DFT results

DFT-PBEsol predicts that OsPAs (space group Pmn21) (at 8 GPa) has a calculated lowest direct band-gap energy E_dir of 1.089 eV.